First-principles data

TaC/AlN(10-10) metal-semiconductor junction
functional: r2SCAN with HSE06 band edges
remark: this method failed its lab check
n-SBH: 2.52 eV
p-SBH: 3.08 eV

La3Sn7/AlP(001) metal-semiconductor junction
functional: r2SCAN with HSE06 band edges
remark: this method failed its lab check
n-SBH: 0.65 eV
p-SBH: 1.61 eV

cubic HfN(100) deposited on SiO2(110) [I-42d]
functional: r2SCAN+rVV10 with HSE06 band edges
remark: this method failed a lab check: a barrier's change between two metals on one substrate
n-SBH: 2.21 eV
p-SBH: 5.62 eV

P6/mmm TaB2(0001) on R-3m Sr3P2O8(0001)
functional: r2SCAN+rVV10 with HSE06 band edges
remark: this method failed a lab check: a barrier's change between two metals on one substrate
n-SBH: 6.63 eV
p-SBH: 0.90 eV

tetragonal CuMnAs(001) deposited on triclinic Nb2Se9(001)
functional: r2SCAN+rVV10 with HSE06 band edges
remark: this method failed a lab check: a barrier's change between two metals on one substrate
n-SBH: 0.61 eV
p-SBH: 0.87 eV

monoclinic Pt3Si(110) deposited on orthorhombic Si2N2O(110)
functional: r2SCAN+rVV10 with HSE06 band edges
remark: this method failed a lab check: a barrier's change between two metals on one substrate
n-SBH: 4.59 eV
p-SBH: 2.06 eV

cubic Fe(110) deposited on triclinic Ca2V2O7(101)
functional: r2SCAN+rVV10 with HSE06 band edges
remark: this method failed a lab check: a barrier's change between two metals on one substrate
n-SBH: 0.78 eV
p-SBH: 3.73 eV

cubic TiW(110) [bcc (110)] deposited on orthorhombic Rb2S5(001)
functional: r2SCAN+rVV10 with HSE06 band edges
remark: this method failed a lab check: a barrier's change between two metals on one substrate
n-SBH: 1.09 eV
p-SBH: 1.67 eV